Calculated properties

When ZrCl$_4$ in P2/c, monoclinic (shear strain of +1.5% between the [010] and [001] directions) is calculated with PBE+D3(BJ) (remark: doubtful), the reciprocal of the direction-averaged inverse hole effective mass is 1.855 mₑ.
We ran PBEsol+D3(BJ) on InGa2AlO6 in Cm (remark: doubtful) and found that its reciprocal of the direction-averaged inverse hole effective mass is 4.090 mₑ.
When Ag$_2$BaO$_2$ in I4$_1$/amd, tetragonal ((110) in-plane biaxial strain of +1%) is calculated with PW91 (remark: doubtful: the differences between the cells may be largely numerical noise or rounding), the reciprocal of the direction-averaged inverse hole effective mass is 0.686 mₑ.
When cubic double perovskite WMgSr$_2$O$_6$ (pressure: 2 GPa) is calculated with DFT (LDA) (remark: doubtful), the reciprocal of the direction-averaged inverse hole effective mass is 1.325 mₑ.
We ran DFT-PBE on orthorhombic CrVO4 in Cmcm (-0.5% uniaxial strain along [001]) (remark: doubtful) and found that its reciprocal of the direction-averaged inverse hole effective mass is 1.896 mₑ.
When ordered Ge$_{0.5}$Si$_{2.5}$N$_4$ in Pm, monoclinic ((010) in-plane biaxial strain of +2.4%) is calculated with AM05 (remark: doubtful), the reciprocal of the direction-averaged inverse hole effective mass is 5.001 mₑ.
When PbHg2SeTe2 in Imm2 (on the lattice of PbCd2SeTe2) is calculated with PW91 (remark: doubtful), the reciprocal of the direction-averaged inverse hole effective mass is 0.290 mₑ.
When Zn$_2$SrPAs in P4mm, tetragonal is calculated with RPBE, the reciprocal of the direction-averaged inverse hole effective mass is 0.323 mₑ.